Calculated properties

When one F atom replacing one O atom in a-InGaZnO$_4$ at a reduced density of 4.75 g/cm³ (mean across 5 sites, defect anion's nearest neighbours 1 In and 1 Ga, Fermi level at E$_c$, referred to ½F$_2$ and ½O$_2$) is calculated with HSE (remark: a learned potential made the glass; not checked against measurements; some of its traps are shallow in r2SCAN, and may ionise in a larger cell), the E$_{form}$, charge state -1 is -0.20 eV.